First-principles data

[RPBE] Al₃Fe₄Si [I4/mmm], (101) facet, slab: large: RPBE-calculated oxygen adsorption energy ΔE_O* = -0.642 eV
[r2SCAN+rVV10] Bi7Ge8TaTe20 [Cm], (010) surface: surface energy γ = 0.48 J m⁻²
[r2SCAN] Mg2MnPd5 [Pbam], (201) surface: surface energy γ = 1.38 J m⁻²
[r2SCAN] Co₄Ga₃Ge [R3]: mass per unit volume = 8.83 g cm⁻³, ΔE vs. competing phases = 49 meV/atom, E_coh per atom = 4.01 eV atom⁻¹, total DOS at the Fermi energy = 0.77 per eV per atom
[r2SCAN] copper magnesium tin selenide [Pmn2₁]: compression modulus = 59 GPa
[r2SCAN] DyGeRh [Pnma]: heat of formation = -1.07 eV atom⁻¹
[r2SCAN] B₃₂C₁₆IrLa₁₆Pd₃₁ [I4̄2m]: magnetization M = 0.00 μ_B/atom
[vdW-DF3-opt2] PtSe₇Ta₂ [C2/m]: surface energy weighted by Wulff facet area fractions = 0.38 J m⁻², largest {hkl} Wulff area fraction = 58 %, flatness of the crystal's equilibrium form = 2.57, equilibrium crystal shape (ECS) elongation = 1.4, particle sphericity from the Wulff construction = 0.74, formation energy ΔEf for a 5 nm crystallite = -0.546 eV atom⁻¹
[r2SCAN] Ta4Pd [Fmmm]: equilibrium crystal shape (ECS) elongation = 1.03, flatness of the crystal's equilibrium form = 1.19, largest {hkl} Wulff area fraction = 33.5 %, surface energy weighted by Wulff facet area fractions = 2.39 J m⁻², formation energy ΔEf for a 5 nm crystallite = 0.210 eV atom⁻¹, particle sphericity from the Wulff construction = 0.94
[RPBE] iron diboride [Pnma], (210) facet (remark: on (210), next to B and Fe): RPBE activation energy for N₂ dissociation from the gas phase = 1.46 eV, DFT-RPBE energy of side-by-side N₂ dissociation products = -0.46 eV
[r2SCAN] Al₄ErMo₂ [I4/mmm], (112) facet: surface energy γ = 1.95 J m⁻²
[r2SCAN+rVV10] sodium carbonate [P6₃/mmc]: heat of formation = -1.88 eV atom⁻¹ [experiment: Na2CO3 (C2/m): formation enthalpy -1131 kJ/mol, or -1.954 eV/atom (298 K)]